Relaxed structures from a DFT study of the reaction HI* → H* + I* on Si-terminated tetragonal MoSi2(112) precovered with 6.5 I per nm²

They can include metastable forms and reference structures, such as a clean host or a free molecule. Learned potentials proposed many of the starting structures, and made any amorphous part.

A slab (I8Mo24Si60), relaxed in rev-vdW-DF2 with the first 48 atoms held:
92
Lattice="12.8556 0 0 -3.222 9.6417 0 0 0 27.5" pbc="T T F"
Si 3.178 3.18 6
Si 9.606 3.18 6
Si -0.039 6.394 6
Si 6.389 6.394 6
Si 3.172 9.608 6
Si 9.6 9.608 6
Si 5.609 2.397 6.673
Si 12.036 2.397 6.673
Si 2.392 5.611 6.673
Si 8.82 5.611 6.673
Si -0.825 8.825 6.673
Si 5.603 8.825 6.673
Mo 1.581 1.583 7.321
Mo 8.009 1.583 7.321
Mo 4.793 4.797 7.321
Mo 11.22 4.797 7.321
Mo 1.576 8.011 7.321
Mo 8.004 8.011 7.321
Si 3.982 0.769 7.968
Si 10.41 0.769 7.968
Si 0.765 3.983 7.968
Si 7.193 3.983 7.968
Si 3.977 7.197 7.968
Si 10.404 7.197 7.968
Si 3.196 3.199 8.641
Si 9.624 3.199 8.641
Si -0.02 6.413 8.641
Si 6.407 6.413 8.641
Si 3.191 9.627 8.641
Si 9.619 9.627 8.641
Mo 5.597 2.385 9.289
Mo 12.024 2.385 9.289
Mo 2.38 5.599 9.289
Mo 8.808 5.599 9.289
Mo -0.836 8.813 9.289
Mo 5.591 8.813 9.289
Si 1.57 1.571 9.937
Si 7.997 1.571 9.937
Si 4.781 4.785 9.937
Si 11.209 4.785 9.937
Si 1.564 7.999 9.937
Si 7.992 7.999 9.937
Si 4 0.787 10.609
Si 10.428 0.787 10.609
Si 0.784 4.001 10.609
Si 7.212 4.001 10.609
Si 3.995 7.215 10.609
Si 10.423 7.215 10.609
Mo 3.18 9.62 11.248
Mo 3.194 3.198 11.264
Mo 9.629 3.2 11.255
Mo -0.013 6.408 11.302
Mo 6.403 6.412 11.261
Mo 9.627 9.616 11.279
Si 5.622 2.412 11.854
Si 12.045 2.408 11.865
Si 8.829 5.616 11.862
Si 5.597 8.828 11.853
Si 2.373 5.585 11.987
Si -0.833 8.836 12
Si 4.85 4.774 12.601
Si 1.66 8.013 12.586
Si 1.629 1.599 12.699
Si 7.985 1.57 12.723
Si 11.21 4.801 12.715
Si 7.959 8 12.753
Mo 10.386 0.792 13.099
Mo 7.235 4.01 13.115
Mo 4.09 0.859 13.151
Mo 0.769 3.918 13.182
Mo 4.044 7.224 13.154
Mo 10.365 7.175 13.168
Si 12.671 0.17 13.763
Si 9.575 3.136 13.832
Si -0.168 6.678 13.847
Si 3.229 9.542 13.849
Si 3.204 3.153 13.864
Si 6.405 6.337 13.858
Si 5.974 2.253 14.449
Si 11.872 2.483 14.488
Si 8.909 5.509 14.475
Si 5.817 8.752 14.467
Si 3.516 5.385 14.735
Si 0.459 8.813 14.818
I -2.468 8.561 15.75
I 0.677 5.153 15.764
I 6.623 2.021 16.858
I 6.029 8.615 16.948
I 11.794 2.197 16.999
I 8.946 5.361 16.989
I 4.265 5.062 17.1
I 1.253 8.477 17.169
